Computed values

According to DFT (PBEsol), VGeO₄ (#113) (superlattice, 2/2 stacking) has a formation energy of -2.09 eV per atom.
According to DFT (PBEsol), ZrTaSi2 (Pmn21) has a formation energy of -0.75 eV per atom.
At the RPBE+D3 level, NaLiBi₂Te₄ (#51) (superlattice, 2/2 stacking) (remark: doubtful: it includes the strain energy of another functional's geometry) shows a formation energy of -0.51 eV per atom.
At the DFT (PBE) level, LaSiGe (#13) (superlattice, 2/2 stacking) shows a formation energy of -0.67 eV per atom.
According to DFT-LDA, Mn₃Fe₃SnGe (#187) (superlattice, 1/1 stacking) (remark: doubtful: it includes the strain energy of another functional's geometry) has a formation energy of 0.10 eV per atom.
At the WC level, TiPdPtNiSi₄ (#6) (superlattice, 1/1 stacking) (remark: doubtful: it includes the strain energy of another functional's geometry) shows a formation energy of -0.54 eV per atom.
At the revPBE level, TaVCN (Pmn21) (1 + 1 superlattice) (remark: doubtful: it includes the strain energy of another functional's geometry) shows a formation energy of -0.59 eV per atom.
At the WC level, CoNi2Cu3 (P3m1) (remark: doubtful: it includes the strain energy of another functional's geometry) shows a formation energy of 0.03 eV per atom.
At the PET-MAD-S 1.6 (machine-learned potential) level, Hf₃ZrSiCN₂ (#1) (superlattice, 2/2 stacking) shows a formation energy of -1.26 eV per atom.
At the LAK level, TiNbCu2Al4 (P-4m2) (remark: doubtful: it includes the strain energy of another functional's geometry) shows a formation energy of -0.21 eV per atom.
According to r2SCAN meta-GGA, Pt₂NiPdGe₄ (#6) (superlattice, 1/1 stacking) (remark: doubtful: it includes the strain energy of another functional's geometry) has a formation energy of -0.40 eV per atom.
According to PBEsol+D3(BJ), Cs2CdPbBr6 (P4/mmm) (1 + 1 superlattice) (remark: doubtful: it includes the strain energy of another functional's geometry) has a formation energy of -1.48 eV per atom.
At the revPBE level, TiRu₂Al (#123) (remark: doubtful: it includes the strain energy of another functional's geometry) shows a formation energy of -0.71 eV per atom.
According to r²SCAN+rVV10, an ultrathin sheet of moly disulfide (remark: doubtful: it includes the strain energy of another functional's geometry) has a formation energy of -0.99 eV per atom.
At the MACE-MPA-0 (machine-learned potential) level, Ta₄MoWCo₂ (#129) (superlattice, 2/2 stacking) shows a formation energy of -0.11 eV per atom.
At the DFT (PBE) level, C15 HfZn₂ shows a formation energy of -0.20 eV per atom.
At the DFT-LDA level, CuAgAl₂Se₄ (#82) (superlattice, 1/1 stacking) (remark: doubtful: it includes the strain energy of another functional's geometry) shows a formation energy of -0.57 eV per atom.
According to DFT (PBE), PbSnSeTe (#123) (remark: doubtful: it includes the strain energy of another functional's geometry) has a formation energy of -0.35 eV per atom.
According to DFT (PBE), C15 SrPt₂ has a formation energy of -0.85 eV per atom.
According to PBE+D3(BJ), a sheet of BiSbSeTe2 has a formation energy of -0.16 eV per atom.
At the MS2 level, Al₂Ga₂SbAs₃ (#156) (superlattice, 4/4 stacking) (remark: doubtful: it includes the strain energy of another functional's geometry) shows a formation energy of -0.36 eV per atom.
According to rSCAN, Ga3AlP2As2 (Cm) (remark: doubtful: it includes the strain energy of another functional's geometry) has a formation energy of -0.53 eV per atom.
At the MACE-MPA-0 (machine-learned potential) level, PdPtSi₂ (#31) (superlattice, 2/2 stacking) shows a formation energy of -0.62 eV per atom.
At the MACE-MPA-0 (machine-learned potential) level, Cu₂ScGaO₄ (#187) (superlattice, 2/2 stacking) shows a formation energy of -1.97 eV per atom.